DFT results

r²SCAN gives Pb5Hf4ZrO15 (R3m, no. 160) a calculated bandgap energy of 3.54 eV.
r²SCAN+U+rVV10 predicts that Cs2Cu3O4 (R-3m) has a calculated bandgap energy of 1.68 eV.
HSE gives ReAlSi (I4mm, no. 107) a calculated bandgap energy of 0.79 eV.
HSE predicts that BaIn2Te2Se2 (Pnma) has a calculated bandgap energy of 0.34 eV.
Experimentally, SiC (P63mc) has a band gap of 3.26 eV (4H, below 5 K). r²SCAN gives 4H-silicon carbide (P63mc, no. 186) a calculated bandgap energy of 2.60 eV.
HSE predicts that LiCaAlN2 (P-1, no. 2) has a calculated bandgap energy of 3.75 eV.
r²SCAN predicts that SmRu2Si2 (P21/m) (remark: 4f levels left out) has a calculated bandgap energy of 0.00 eV.
HSE gives Rb4P2S6 (P21/c, no. 14) a calculated bandgap energy of 4.05 eV.
r²SCANh gives Cd15PbGe8Si8P32 (P-4, no. 81) a calculated bandgap energy of 1.11 eV.
r²SCAN+rVV10 predicts that MgSi4C4O (P3m1, no. 156) has a calculated bandgap energy of 1.95 eV.
r²SCAN+rVV10 predicts that Ba2CdTe3 (Pnma, no. 62) has a calculated bandgap energy of 1.79 eV.
r²SCAN gives MoB2O6 (Pnma, no. 62) a calculated bandgap energy of 3.16 eV.
r²SCAN predicts that Mg4Ta6GeC8 (P2/m) has a calculated bandgap energy of 0.00 eV.
B3LYP gives Ba15LaAcSn15O48 (P1) (no spin) a calculated bandgap energy of 2.96 eV.
HSE gives scandium tellurate (P42/mnm, no. 136) a calculated bandgap energy of 4.43 eV.
HSE gives SiI2 (Pnma) a calculated bandgap energy of 1.75 eV.
HSE predicts that Lu2TiO5 (Pnma, no. 62) has a calculated bandgap energy of 5.17 eV.
HSE gives Mg3Si2B14 (Pm) a calculated bandgap energy of 0.44 eV.
HSE predicts that Ir2Si3S3 (R-3, no. 148) has a calculated bandgap energy of 1.76 eV.
HSE gives ZrSn2N4 (Imma, no. 74) a calculated bandgap energy of 1.60 eV.
When TaGe2 (P6222) is measured, the band gap is 0 eV (C40, a metal, no gap). HSE predicts that C40 tantalum digermanide has a calculated bandgap energy of 0.00 eV.
GGA-PBEsol predicts that Sc2Ti6N7 (Fm-3m, no. 225) has a calculated bandgap energy of 0.00 eV.
r²SCAN+rVV10 gives PdGe2 (Pa-3, no. 205) a calculated bandgap energy of 0.00 eV.
r²SCAN+rVV10 predicts that Mg5Bi2Te2 (P-4m2, no. 115) has a calculated bandgap energy of 1.46 eV.